w-boron nitride(10-10) surface in P63mc, 11.1 Å slab by PET-OMat-S (machine-learned potential) -> surface energy 2.1 J/m²
SiCO4 in C2221 by PBE -> calculated smallest direct gap 6.410 eV
KSbP2S7 in C2, neutral vacant phosphorus site (Va_P), simulation box of 33 atoms by AM05 -> net spin moment of the cell 1 μB, largest spin moment on one atom 0.293 μB
Sb2Se2Te in R-3m, neutral Te-on-Se antisite, 35-atom cell, from the pure elements by PBE+D3(BJ) -> defect formation energy 0.2 eV